Simulation summary

HSE06 hybrid DFT predicts that C on Si's site near the interface of SiO2 on 4H-SiC(1-100) (2.8 Å into the 4H-SiC from interface 1, at a site bonded to 4 C) (remark: one site in one model; one charge is only metastable; this method missed its lab check) has a Fermi level above the 4H-SiC VBM at which charge states 0 and -1 have equal formation energy of 3.49 eV, an ε(0/-1) relative to the conduction band minimum of 4H-SiC, measured downward of -0.36 eV, an E(0/-1) − EV, with EV of amorphous SiO2 of 5.64 eV and a CTL (0/-1) depth below the a-SiO2 CBM of 1.83 eV.